{"compound": "Ru₆Ag₆CuNi₃", "space_group": "Fmm2", "method": "LDA", "mean density of states in a window of roughly ±0.4 eV centred on EF [states/eV per atom]": 1.053}
{"compound": "Fe14CoCd", "space_group": "Cmmm", "system": "-1.2% biaxial strain in the (001) plane", "method": "r²SCAN", "longest Fe–neighbour distance in the first coordination sphere [Å]": 3.020, "strain perpendicular to the (001) plane [%]": 0.863}